Simulation summary

Task: estimate the r²SCAN on HSE06 geometries result for the C_{O}-C_{O} complex in monoclinic ZrO2 (space group P21/c) (charge +1, spin 1/2, on the O site with 3 Zr at a mean 2.09 Å and the O site with 3 Zr at a mean 2.09 Å, about C1 symmetry, nucleus: Zr with 5 O at 2.09 to 2.20 Å and 2 C at 2.24 to 2.33 Å, 2.33 Å from the atom with the most spin) (remark: not checked against measurements).
Answer: quadrupole coupling eQVzz/h of ⁹¹Zr 33.0 MHz